Simulation summary

| crystal | space group | system | functional | remark | A(⁵¹V) principal value (smallest in magnitude) [MHz] | A(⁵¹V) principal value (second largest in magnitude) [MHz] | principal ⁵¹V hyperfine coupling constant of largest magnitude [MHz] | ⁵¹V isotropic HFCC (core polarisation only) [MHz] |
|---|---|---|---|---|---|---|---|---|
| 4H-carborundum | P6₃mc | vanadium incorporated on the silicon sublattice neighboring fluorine incorporated on the carbon sublattice, 4H polytype, charge -1, spin 3/2, on the hexagonal site of Si and the quasi-cubic site of C, about Cs symmetry, nucleus: V with 1 F at 1.97 Å and 3 C at 2.04 to 2.13 Å, part of the defect and with the most spin | DFT-HSE06 | transition-metal guests' couplings missed their lab check; the orbital term is left out, and may be large | 27.4 | -60.0 | -98.4 | -175 |